DFT results

With r²SCAN, we obtain for Al3 Sc1 (#221) (L12 structure, shear along [11-2] on (111) at a constant pressure of 8 GPa, other stresses relaxed, stress and strain taken relative to the hydrostatic state) a shortest Al-Al distance (among the unstrained crystal's neighbours, at the highest stress) of 2.78 Å, a longest Al-Al distance (among the unstrained crystal's neighbours, at the highest stress) of 3.14 Å, a shortest Al-Sc distance (among the unstrained crystal's neighbours, at the highest stress) of 2.78 Å and a longest Al-Sc distance (among the unstrained crystal's neighbours, at the highest stress) of 3.14 Å.